Within G0W0 from r²SCAN, Ti3Pd2 (#139) (start: r²SCAN) is found to have a G0W0 quasiparticle lifetime of electrons 2 eV above the Fermi level of 3.3 fs, an inelastic mean free path of electrons at 2 eV from one-shot GW of 0.6 nm, a quasihole lifetime at 2 eV from one-shot GW of 3.7 fs, a G0W0 hole inelastic mean free path at 2 eV of 1.8 nm and an inelastic mean free path of electrons at 5 eV from one-shot GW of 0.5 nm. Y2Zn3 (#63) was studied in G0W0 from r²SCAN, where its G0W0 quasiparticle lifetime of electrons 2 eV above the Fermi level equals 3.4 fs, its inelastic mean free path of electrons at 2 eV from one-shot GW equals 1.5 nm, its inelastic mean free path of electrons at 5 eV from one-shot GW equals 0.5 nm, its quasihole lifetime at 2 eV from one-shot GW equals 2.0 fs and its G0W0 hole inelastic mean free path at 2 eV equals 1.1 nm. Ti4Cd3 (#139) (start: r²SCAN) was studied in G0W0 from r²SCAN, where its G0W0 quasiparticle lifetime of electrons 2 eV above the Fermi level equals 3.9 fs, its inelastic mean free path of electrons at 2 eV from one-shot GW equals 0.9 nm, its quasihole lifetime at 2 eV from one-shot GW equals 3.4 fs, its G0W0 hole inelastic mean free path at 2 eV equals 1.4 nm and its inelastic mean free path of electrons at 5 eV from one-shot GW equals 0.5 nm. Within G0W0 from r²SCAN, Na4As3 (Cmcm) is found to have a G0W0 quasiparticle lifetime of electrons 2 eV above the Fermi level of 6.2 fs, an inelastic mean free path of electrons at 2 eV from one-shot GW of 2.3 nm, an inelastic mean free path of electrons at 5 eV from one-shot GW of 0.83 nm, a quasihole lifetime at 2 eV from one-shot GW of 1.3 fs and a G0W0 hole inelastic mean free path at 2 eV of 0.4 nm. Within G0W0 from r²SCAN, ScGe (#63) is found to have a G0W0 quasiparticle lifetime of electrons 2 eV above the Fermi level of 6.5 fs, an inelastic mean free path of electrons at 2 eV from one-shot GW of 2.5 nm, an inelastic mean free path of electrons at 5 eV from one-shot GW of 0.5 nm, a quasihole lifetime at 2 eV from one-shot GW of 7.8 fs and a G0W0 hole inelastic mean free path at 2 eV of 3.0 nm. AuCu3-type YIn3 (Pm-3m) was studied in G0W0 from r²SCAN, where its G0W0 quasiparticle lifetime of electrons 2 eV above the Fermi level equals 14.0 fs, its inelastic mean free path of electrons at 2 eV from one-shot GW equals 11.4 nm, its inelastic mean free path of electrons at 5 eV from one-shot GW equals 1.5 nm, its quasihole lifetime at 2 eV from one-shot GW equals 8.1 fs and its G0W0 hole inelastic mean free path at 2 eV equals 7.0 nm. Within G0W0 from r²SCAN, Ni3InGa2 (#191) is found to have a G0W0 quasiparticle lifetime of electrons 2 eV above the Fermi level of 9.1 fs, an inelastic mean free path of electrons at 2 eV from one-shot GW of 7.6 nm, an inelastic mean free path of electrons at 5 eV from one-shot GW of 2.2 nm, a quasihole lifetime at 2 eV from one-shot GW of 4.3 fs and a G0W0 hole inelastic mean free path at 2 eV of 0.7 nm. rock-salt HfC (Fm-3m) was studied in G0W0 from r²SCAN, where its G0W0 quasiparticle lifetime of electrons 2 eV above the Fermi level equals 16.7 fs, its inelastic mean free path of electrons at 2 eV from one-shot GW equals 18.0 nm, its inelastic mean free path of electrons at 5 eV from one-shot GW equals 4.1 nm, its quasihole lifetime at 2 eV from one-shot GW equals 14.4 fs and its G0W0 hole inelastic mean free path at 2 eV equals 8.2 nm.